The reaction O-H* + ZrCl4 → O-ZrCl3* + HCl at a full inhibitor layer of butanethiol (bound by BuSH + OH* → C4H9S* + H2O; 3.3 per nm²) on amorphous HfO2 surface bearing 6.7 OH groups per nm² (lateral cell area 1.19 nm², under 10 Pa of gas) was studied in transition-state theory on ωB97M-V//r2SCAN+rVV10 (remark: not checked against measurements; from a constrained structure, not a true saddle; one patch of a glass that a learned potential made; with estimated vibrations), where its Arrhenius activation energy referenced to the adsorbed state at 250 °C equals 0.90 eV, its base-10 logarithm of the unimolecular rate constant from the adsorbed state in s⁻¹ at 250 °C equals 4.4 and its log10 of the reaction probability per surface collision at 250 °C equals 0.0.